First-principles data

Mo(110) whose terrace holds 3.6 Cl atoms per nm², etch step *MoOCl2 + *Cl → MoOCl3(g) (the Mo is an adatom, and takes Cl from the terrace), 1.12 nm² slab cell | rev-vdW-DF2//r2SCAN+rVV10 (remark: not checked against measurements; a higher saddle may lie on the way; the product is barely a minimum; the saddle may be that of another motion) | backward barrier from the adsorbed product state 0.00 eV
host-network oxygen near the interface of a-In3GaZn2O8 covered by a-HfO2, 0.5 Å into the amorphous In3GaZn2O8 from interface 1, total charge +1, reaction: O-H → H on another O, sought towards the channel's middle | HISS (remark: one path at one site in one model; not checked against measurements) | reverse barrier 0.82 eV